DFT results

Compound; Space group; Functional; Energy of formation [eV/atom]
CaZn₃Ge; P4mm, No. 99; hybrid DFT (HSE06); -0.28